Crystal & Space group & Method & Lowest q = 0 optical phonon frequency ν_opt (minus sign if imaginary) [cm^-1] \\
\hline
Sr2AuAs & Fm-3m & WC & 70.32 \\